Simulation summary

HfAuCuIn, film, in (110) orientation,, roughly 9 Å in thickness, outermost Cu sites occupied by Ag | HSE06 | density of states within about 0.2 eV of the Fermi energy: 0.322 states/eV per atom
CsAg3F6 in P1, Hg substituting for Ag (site 1 of 3), 1 in 9 | HSE12s | calculated energy gap between occupied and unoccupied states: 2.782 eV | total magnetization of the cell: 1 μ_B | largest single-site spin moment (m_max): 0.660 μ_B